Calculated properties

HSE06 gives polar orthorhombic (Pca21) HfO2 with Y on 6.25% of the cation sites, Ti on 3.12% of the cation sites and compensating vacancies on 1.56% of the O sites (stress-free, one quasi-random Hf29Y2TiO63 cell) (remark: not checked against measurements) a cell length a of 5.246 Å, a b lattice parameter of 5.055 Å and a c-axis lattice constant of 5.085 Å. LAK on r2SCAN geometries predicts that a Zn atom (bonded to 4 O; 3.97 Å from the defect) at interstitial H (charge +1; as a hydroxyl; nearest metals Zn at 2.4 Å, Zn at 2.6 Å, In at 2.6 Å, In at 2.8 Å and In at 3.0 Å) in amorphous indium zinc oxide with an atomic In:Zn ratio of 1:1 (remark: such values missed their lab check; a learned potential made the glass) has a C_Q(⁶⁷Zn) of 17.1 MHz. r2SCAN with semicore states predicts that an O atom (bonded to 2 Ga and 1 Zn at 1.84 to 1.98 Å) in amorphous InGaZnO4 of low density (5.53 g/cm³) (defect-free, quenched sample 4) (remark: such values missed their lab check; a learned potential made the glass) has a ¹⁷O QCC (C_Q) of 4.93 MHz. PBE0-D3(BJ)//ωB97X-D3(BJ) predicts that gaseous NiF(dmamp)⁺ (doublet, cation of: (1-dimethylamino-2-methyl-2-propoxo)fluoronickel) has an electronic energy of the quartet relative to the doublet of 0.45 eV. r2SCAN gives interstitial As in YAl3N4 (Cm) (an ordered alloy) (remark: this charge state isn't settled) a dNN(As–N) at q = +3 of 1.88 Å, a dNN(As–N) at q = +2 of 1.95 Å, a dNN(As–N) at q = +1 of 1.89 Å, a dNN(As–N) at q = 0 of 1.85 Å and a dNN(As–N) at q = -2 of 2.00 Å. optB88-vdW//rev-vdW-DF2 predicts that SiCl3CH3(a) → CH3(a) + SiCl3(a) on the Si-terminated (111) surface of TiSi2 with the C54 structure (remark: not checked against measurements) has a ΔEr (each adsorbed species calculated separately) of -0.09 eV. PBEsol ΔSCF on r2SCAN+rVV10 geometries gives an In atom (in CH3In; bonded to C, and to 3 Ir of the surface) of reacted InMe3 (split into CH3In (on Ir) and 2 × CH3 (on Ir)) on pristine Ir(111) (adsorbed at an areal density of 0.98/nm²) (remark: its lab check passed, but had no case like this; its calibration, in a metal, may not carry over; other products may be lower) a BE(In 3d5/2) relative to the Fermi edge with single-line experimental calibration of 443.82 eV. HSE06 ΔSCF on r2SCAN+rVV10 geometries gives an F atom (bonded to Si of the surface; F-surface Si 1.65 Å) of reacted XeF2 (split into Xe (with no bond to the surface) and 2 × F (on Si)) on amorphous Si3N4 with 4.3 NH2 and 4.3 NH per nm² (coverage 0.86 per nm²) (remark: its lab check passed, but had no case like this; one small patch, and a learned potential made the glass; the surface is metastable, as it has a lower form; other products may be lower) a BE(F 1s) relative to E_vac of the surface prior to adsorption (single-line experimental calibration) of 689.04 eV.